First-principles data

When a substrate-free Hf₀.₅Zr₀.₅O₂ film 6 cation layers thick, cut parallel to the (-111) plane of the monoclinic P21/c crystal (Hf and Zr in alternate planes, bare, doped with 1 Ta for Hf and 1 N for O per 44 Å² cell, dopants in the second cation layer) is calculated with PBEsol on r2SCAN+rVV10 geometries (remark: the same calculation in r2SCAN+rVV10 missed its lab check), the segregation energy from the film center, negative if favorable is -0.184 eV per Ta.